compound; space group; theory; result
ReSTe; R3m; r²SCAN+rVV10; "elastic modulus C13 28.17 GPa; elastic modulus C33 51.08 GPa; elastic modulus C44 7.25 GPa; Poisson's ratio (Voigt–Reuss–Hill average) 0.314"
AgScF4; R-3m, #166; SevenNet-0 (machine-learned potential); "elastic modulus C44 11.54 GPa; Poisson's ratio (Voigt–Reuss–Hill average) 0.416; polycrystalline longitudinal sound velocity 4.432 km/s; isotropic aggregate VS 1.677 km/s; θD from elastic constants 236.8 K"